At the HSE06+D3(BJ) level, Bi$_2$Te$_5$ in C2/m shows a V/N of 32.5 Å3/atom.
According to MACE-MPA-0 (machine-learned potential), Mn$_2$CoSn in F$\bar{4}$3m ((111) biaxial strain, ε = -1%) has a V/N of 13.6 Å3/atom.